Calculated properties

| Crystal | Space group | System | Method | Remark | Result |
|---|---|---|---|---|---|
| Li2MnO2 | P-3m1 | N substituting for O, 25% N | DFT (PBEsol) | - | lattice constant a 3.129 angstrom; c-axis length 5.258 angstrom; average nearest-neighbor distance at the 7-coordinate dopant site 2.070 angstrom; relative change in volume per atom -1.990 % |
| tin tungstate (SnWO₄) | I4₁md, No. 109 | (110) surface plane, 4.8 Å film | DFT (PBEsol) | - | surface formation energy -0.14 J/m2 |
| ordered Sc₀.₅In₀.₅N | P2/m, No. 10 | - | DFT (r2SCAN) | - | formation enthalpy -1.05 eV per atom |
| ordered In₀.₈Ga₀.₂As | Cm, No. 8 | - | DFT (PBEsol) | - | average volume per atom 27.2 A^3/atom |
| CaBe₂Ge₂ | P4/nmm, No. 129 | (100) surface plane, 4.0 Å film | DFT (PBE) | - | average DOS within approximately ±0.2 eV of the Fermi level 0.494 states/eV per atom |
| PtNi₂ | - | (001) film, about 12 Å thick ({110} on the underlying cubic axes), with Ru for the outermost Ni | DFT (r2SCAN) | - | total magnetic moment per atom 0.80 μ_B/atom |
| Si₉C | R3m, No. 160 | - | PET-MAD-S 1.6 (machine-learned potential) | - | average volume per atom 18.1 A^3/atom |
| Li4SbVO6 | C2 | neutral O vacancy (site 2 of 3), 36-atom cell | DFT (PBE) | - | mean outward NN displacement Δr around the defect 0.093 angstrom; max. displacement of host atoms 0.309 angstrom |
| cubic tantalum carbide | - | vanadium substitutional on tantalum, 1 in 16 | DFT (PBE) | - | lattice constant a 4.464 angstrom; average nearest-neighbor distance at the 6-coordinate dopant site 2.204 angstrom; relative change in volume per atom -0.974 % |
| Co₂HfSi₂ | I4/mmm, No. 139 | (100) surface plane, 3.7 Å film | DFT (r2SCAN) | - | surface formation energy 2.57 J/m2 |
| PbSi₂N₄ | I4̄2d, No. 122 | indium substitutional on lead, 1 in 4 | RPBE | - | cell spin magnetic moment 1 Bohr magnetons; largest single-site spin moment (m_max) 0.032 Bohr magnetons |
| InSn3 | Fm-3m | - | DFT (PBE) | doubtful: the cell and its end members may not have kept one structure | ΔH_mix from the Im3̄m end members In and Sn 10.59 meV atom⁻¹ |